Computed values

Compound, Symmetry, System, expt., Method, Remark, Result
hexagonal BiNa3 (10-10), "P63/mmc, hexagonal", film 4.7 angstroms in thickness, -, LAK, -, electron affinity 2.55 eV
monoclinic lead cadmium selenide Pb3Cd2Se5, "C2/m, monoclinic", -, -, LDA, -, calculated minimum direct band gap 1.147 eV
1T-HfSe2, -, "two-dimensional crystal, 2-layer", -, PBE+D3(BJ), -, electron affinity 5.02 eV
rhombohedral ordered Ga0.25In0.75As, "R3m, rhombohedral", "tin atom occupying an arsenic lattice site (Sn_As) (site 3 of 4), site fraction 1/16", -, r²SCAN, "doubtful: the moment doesn't fit the electron count, so bands are partly filled on this k-mesh", total spin magnetic moment of the cell 0.555 μ_B; largest local magnetic moment (spin contribution) 0.058 μ_B
monoclinic SnSi4C3Ge2, "Cm, monoclinic", "gallium atom occupying a silicon lattice site (Ga_Si) (site 4 of 4), site fraction 1/12", -, PBEsol, -, substitution energy E_sub 0.19 eV
rhombohedral Ge2SiN4, "R3m, rhombohedral", "carbon atom occupying a nitrogen lattice site (C_N) (site 4 of 4), x_C = 6.25%", -, PBEsol, doubtful, total spin magnetic moment of the cell 0.374 μ_B; largest local magnetic moment (spin contribution) 0.110 μ_B
SrCaTiRuO6, Pmmm, -, -, r²SCAN+rVV10, doubtful: it includes the strain energy of another functional's geometry, Sr2TiRuO6–Ca2TiRuO6 mixing energy (P4/mmm endmembers as reference) 0.871 meV atom⁻¹
Rb2LiAu3, P-3m1, -, -, PBEsol, doubtful: the gap is so narrow that the bands may be inverted, harmonic mean of the directional hole effective masses 0.616 mₑ
Ge5SiN8, R-3m, "S substituting for N (next to 4 Ge), 1 in 16", -, PBE+D3, -, calculated energy of the lowest unoccupied state relative to the highest occupied state 0.000 eV
barium gallium nitride Ba3GaN3, -, "(0001) slab, ~8 Å thick, indexed on the ordered crystal's axes, outermost Ga replaced by Al", -, HSE06, -, electron affinity 1.94 eV
tetragonal palladium copper arsenide PdCu3As2 (001), "P-4m2, tetragonal", film 5.9 angstroms in thickness, -, LDA, -, work function 5.09 eV
tetragonal intermetallic RuCoAl2 (110), "P4/mmm, tetragonal", film 6.2 angstroms in thickness, -, PBEsol, -, work function 4.87 eV
orthorhombic Sb2Se3, "Pnma, orthorhombic", "two-dimensional crystal, 2-layer", -, PET-MAD-S 1.6+D3(BJ) (machine-learned potential), -, cleavage energy Ecl 0.44 J/m^2
thortveitite (Sc2Si2O7), C2/m, "neutral Sc vacancy, 33-atom cell, from the pure elements", -, r²SCAN+rVV10, doubtful: it includes the strain energy of another functional's geometry, ΔEf 15.40 eV
monoclinic SnSi5C6, "Cm, monoclinic", "boron atom occupying a carbon lattice site (B_C) (site 4 of 6), site fraction 1/12", -, rVV10, -, calculated widest gap in the density of states around EF 1.960 eV; calculated energy of the lowest unoccupied state relative to the highest occupied state 0.000 eV
CdMnS2, R3m, "(11-20) surface, 6.1 Å film", "bulk Mn0.5Cd0.5S (alloy): optical gap 2.24 eV (powder, direct-gap plot, (αhν)^2, diffuse reflectance Tauc plot)", HSE06, not the ground state, calculated energy gap 2.10 eV
InTaO4, -, "(001) film, about 8 Å thick, with Se for the outermost O", -, PBE, -, calculated minimum direct band gap 0.894 eV
Fe2CoNi2, Cm, "Mn substituting for Fe (next to 2 Co, 4 Fe and 6 Ni), 25% Mn", -, PBE, -, lattice parameter a 8.382 Å; unit-cell parameter b 2.530 Å; c-axis length 6.216 Å; mean distance between the dopant and its 12 nearest neighbours 2.551 Å; volume change per atom 1.104 %
vacancy-ordered double perovskite PtK2Br6 (111), -, film 18.3 angstroms in thickness, -, PBE, -, electron affinity 4.97 eV
orthorhombic ordered AlP0.25As0.75, "Pmm2, orthorhombic", -, -, PET-OMAD-S (machine-learned potential), -, Hill-averaged shear modulus GH 37.19 GPa; polycrystalline Young's modulus (Hill) 94.94 GPa; highest zone-center phonon frequency of the computed cell 409.0 cm⁻¹; νH 0.277; calculated Vickers hardness (empirical relation) 5.615 GPa; polycrystalline longitudinal sound velocity 5.956 km/s
trigonal tin germanide SnGe5, "P3m1, trigonal", "neutral interstitial germanium (Ge_i), 24-atom supercell", -, PBE, -, maximum host-atom displacement 0.148 Å
hexagonal lead bromide PbBr2, "P63mc, hexagonal", "two-dimensional crystal, 3-layer", -, rVV10, -, me* 0.31 mₑ
NaLaOSe, R3m, "(11-20) surface, 6.0 Å film", -, r²SCAN, -, electron affinity 2.17 eV
monoclinic aluminum indium phosphide Al5InP6 (010), "Cm, monoclinic", film 17.6 angstroms in thickness, -, PET-OMAD-S+D3(BJ) (machine-learned potential), -, surface energy per unit area 1.29 J/m^2